{"compound": "Pd2Al3", "space_group": "P-3m1", "system": "O at a vacancy of Pd near Pd on Al's site, replacing one 1a Al atom", "method": "PBEsol", "remark": "not checked against measurements; probably only metastable against splitting into two defects", "ΔEf relative to interstitial O adjacent to a vacancy of Al at the Wyckoff 1a site [eV]": -0.47}